PET-OMat-S (machine-learned potential) predicts that ScGaAlN3(010) surface [#44] (slab thickness = 8.8 Å) has a surface energy of 0.89 J/m2.